Computed values

thermal ALD of Ir on Ir(111) from Ir(cod)Cp, then CH3CH2OH, doses: 10 Pa for 2 s then 100 Pa for 10 s, with 5 s purges, cod: 1,5-cyclooctadiene
functional: a mean-field microkinetic model on r2SCAN+rVV10//rev-vdW-DF2 (worse than guessing on published processes)
remark: this model missed its lab check; the model has no sink for the precursor's carbon, so any that stays limits growth; no growth of Ir, with solid C favoured; that may be false, as this functional puts deposition too far uphill; not yet steady
net Ir growth per cycle (300 °C): 0.00 atoms/nm²